Calculated properties

Formula, Method, Remark, log₁₀[D_solute/(cm² s⁻¹)]
aluminum containing trace gold at 225 °C under an applied +0.6 GPa, PBEsol barriers and modes in the five-frequency model, positive pressure is hydrostatic tension, -13.87
Pb in Ir at 770 °C, PBEsol barriers and modes in the five-frequency model, -, -21.69
Zr in Al at 550 °C, PBEsol barriers and modes in the five-frequency model, -, -13.28